Task: estimate the HSE06 ΔSCF on r2SCAN+rVV10 geometries result for an N atom (in C6H18N3Sn; bonded to 2 C and Sn) of the adsorbed product of the step O-H* + Sn(NMe2)4 → O-Sn(NMe2)3* + HNMe2 on HfO2(-111) (monoclinic, hydroxylated, 2.3 terminal OH + 2.3 bridging OH + 2.3 H2O per nm²) (θ = 0.76 nm⁻²) (remark: not checked against measurements; the product may have lower forms).
Answer: N 1s binding energy shift with respect to N bound to 2 C and one Sn in gas-phase TDMASn -1.01 eV

Q: What does r2SCAN on HSE06 geometries give for the F-Mg pair (F_O–Mg_Ti) in rutile TiO2 (P42/mnm) (charge 0, spin 1/2, about C1 symmetry, nucleus: Mg with 1 F at 2.01 Å and 5 O at 2.02 to 2.06 Å, part of the defect, 2.06 Å from the atom with the most spin) (remark: this charge is never the stable one; the isotropic part lacks core polarization)?
A: The A_iso(²⁵Mg) is 2.46 MHz and the anisotropic ²⁵Mg hyperfine coupling constant b (A∥ = a + 2b) is -0.22 MHz.

Q: What does DFT (r2SCAN) give for interstitial Ru at the perfect 60° dislocation in Si (Fd-3m) (Burgers vector 1/2⟨110⟩, line along ⟨110⟩, glide plane (111), core structure: glide set, with a 5/7 ring and its core atoms paired along the line, one defect per 15.4 Å of line) (remark: not checked against measurements)?
A: The bulk defect level (0/-1) above Ev is 0.77 eV.

Q: What does rev-vdW-DF2 give for subsurface interstitial N under the Si-terminated hexagonal MoSi2(10-11) surface (the most weakly bound atom of an adsorbed layer of 9.8 N atoms/nm² (7 per cell), with the others left on the surface, most stable site up to 2.15 Å deep) (remark: this method missed its lab check on pure metals; the layer reconstructs the surface, and other reconstructions may be lower; a whole plane shifted sideways, so it may depend on the slab's size)?
A: The energy relative to the N adatom is -0.03 eV.

Task: estimate the LC-ωPBE-D3(BJ)/SMD//B3LYP-D4 result for F⁻-assisted Si–Ge bond oxidation by H2O2 in water for the SiH(GeH3)(OH)-GeH3 cluster model of SiGe (extra explicit H2O: 3, etchant: 1 M and preassociated, oxidation: multistep) (remark: this method missed its lab check).
Answer: ΔG of the reactant complex vs. separated reactants (25 °C) 9.3 kJ/mol, G_rel of the Si–O bond-forming, H-transfer transition state TS1 (25 °C, zero at separated reactants) 64.7 kJ/mol, free energy of the adduct intermediate relative to the isolated reactants at 25 °C 52.3 kJ/mol, Gibbs energy of the second transition state relative to the separated reactants, Ge-O forms, Si-Ge breaks, O-O breaks and 2 H transfers, 25 °C 88.3 kJ/mol and product-complex free energy at 25 °C, referenced to the free reactants -440.3 kJ/mol

Q: What does optB88-vdW//rev-vdW-DF2 give for the reaction Hf(MeCp)* → Hf* + (MeCp)* on Hf/N-terminated HfN(100) (remark: the same calculation in rev-vdW-DF2 missed its lab check; DFT didn't follow the whole path)?
A: The energy barrier for the surface reaction from the adsorbed initial state is 1.17 eV.

Q: What does HSE06 (relaxed in HSE06) + transition-state theory with r2SCAN prefactors give for O interstitial in amorphous InGaZnO4 (mean value over the sites) (remark: a learned potential made the glass; not checked against measurements; it may sooner change its charge at some sites; a lower hop is often missed)?
A: The log10(rate/s⁻¹) of the lowest-barrier onward hop of the spare oxide ion, q = -2, T = 100 °C is 0.6, the log10(rate/s⁻¹) of the lowest-barrier onward hop of the spare oxide ion, q = -2, T = 250 °C is 4.2 and the log10(rate/s⁻¹) of the lowest-barrier onward hop of the spare oxide ion, q = -2, T = 400 °C is 6.2.

Task: estimate the RPBE result for Ru diffusion along the Σ3 (112)[1-10] symmetric tilt grain boundary in fcc Rh (remark: the same calculation in r2SCAN missed its lab check).
Answer: Q = E_f + Em along [1-10] (E_f = 0 if no defect must form) 2.54 eV and Q = E_f + Em along [11-1] (E_f = 0 if no defect must form) 2.52 eV

Q: What does harmonic transition-state theory on r2SCAN+rVV10//rev-vdW-DF2 give for the dissociation of adsorbed HCOOH into adsorbed COOH and H on I-precovered Mo(110) (5.3 I atoms per nm²) (simulation cell of 1.12 nm² in the surface plane) (remark: the same calculation in rev-vdW-DF2 missed its lab check on clean surfaces' barriers; the barrier may be too high, as the path starts above the reactants' lowest state; the layer rearranges into a higher form than its reference, and a lower one may exist)?
A: The log₁₀ of the forward rate constant kf (s⁻¹) at 200 °C is 10.1, the log₁₀ of the forward rate constant kf (s⁻¹) at 300 °C is 10.7, the log₁₀ of the forward rate constant kf (s⁻¹) at 400 °C is 11.1 and the log₁₀(k_−1/s⁻¹), reverse step, per site with θ = 1 for each reacting adsorbate, T = 300 °C is 4.5.

Task: estimate the DFT (r2SCAN) result for an O atom (bonded to 1 Ga and 2 Zn; to 1 Ga and 3 Zn without the defect; 2.72 Å from the defect) at an O vacancy (charge 0; the missing O was bonded to 2 Ga and 2 Zn; nearest metals Ga at 1.5 Å, Ga at 1.6 Å, Zn at 2.5 Å, Zn at 2.8 Å and Zn at 3.3 Å) in amorphous oxide with a metal composition of In:Ga:Zn = 1:1:4 (remark: not checked against measurements; a learned potential made the glass; includes a lasting rearrangement of the glass; with the core hole its sign may differ).
Answer: initial-state O 1s core-level shift (CLS) from the mean O binding energy in the defect-free film -0.07 eV and initial-state chemical shift of the O 1s XPS binding energy from the same atom's defect-free value -0.04 eV

Q: What does harmonic transition-state theory on r2SCAN+rVV10//rev-vdW-DF2 give for the H-elimination step cyclo[C(CHCH3)CHCHCHCH]* → cyclo[C(CCH3)CHCHCHCH]* + H* on a CoSi2(110) slab with Co/Si termination (remark: the same calculation in rev-vdW-DF2 missed its lab check on barriers; the surface itself rearranges)?
A: The log₁₀(k_−1/s⁻¹), reverse step, per site with θ = 1 for each reacting adsorbate, T = 300 °C is 3.2.

Task: estimate the r2SCAN+rVV10 result for the band of the antisymmetric C-H stretch of CH2 bonded to C and Ir (one mode per cell) at the reacting site after the step Ru(EtCp)2 → C14H17Ru* + H* (Ru(EtCp)2 dissociates at a C-H bond of an ethyl's CH3) on p(2×2)-O on Ir(111) at a quarter monolayer in fcc hollows (lateral cell size 1.0 nm²) (remark: such values missed their lab check in r2SCAN+rVV10; the product may have lower forms).
Answer: harmonic frequency ω 3065 cm^-1, anharmonic wavenumber ν̃_anh (Morse approximation) 2931 cm^-1 and harmonic frequency with H replaced by D 2272 cm^-1

Q: What does ωB97X-D3(BJ) give for the gas-phase reaction between SiH(CH3)3 and NH2 yielding SiH(CH2)(CH3)2 and NH3 by abstraction?
A: The interatomic distance R(N-H) of the newly created bond in the second product is 1.01 Å, the Mayer bond index for the N-H bond formed in the second product is 1.00 and the Hirshfeld charge of the nitrogen atom in the second product is -0.33 e.

Task: estimate the HSE06 on r2SCAN geometries result for an O atom (bonded to 3 Ga; 2.84 Å from the defect) (the higher in coupling of 2 such) at an O vacancy with two H 3.9 and 4.1 Å away (charge 0; as two H on metals; the missing O was bonded to 3 Ga; the metals nearest to the vacant site are Ga at 2.1 Å, Ga at 2.1 Å, Ga at 2.8 Å, Ga at 2.9 Å and Ga at 2.9 Å) in amorphous In-Ga-O with In:Ga = 1:5 (remark: such values missed their lab check; a learned potential made the glass; includes a lasting rearrangement of the glass).
Answer: NQCC C_Q for ¹⁷O 5.06 MHz

Q: What does HSE06 on r2SCAN geometries give for an O atom (bonded to 3 In and 1 Zn; 2.90 Å from the defect) at interstitial H (charge -1; as a hydroxyl; nearest metals Zn at 2.2 Å, In at 2.4 Å, Zn at 2.4 Å, Zn at 2.7 Å and Zn at 3.0 Å) in amorphous In-Ga-Zn oxide (In:Ga:Zn = 1:1:2) (remark: such values missed their lab check; a learned potential made the glass; it may ionize in a larger cell; metals trap two of the electrons, and in HSE06 such forms are almost never as stable as charge +1)?
A: The NQCC C_Q for ¹⁷O is -2.32 MHz.

Q: What does TASK give for C_Si near the 4H-SiC(11-20)/SiO2 interface (4H-SiC side of interface 1, depth 3.8 Å, site with 4 C neighbors) (remark: one site in one model; shallow levels aren't counted)?
A: The most stable charge state from the VBM to the CBM of 4H-SiC is 0.00 e.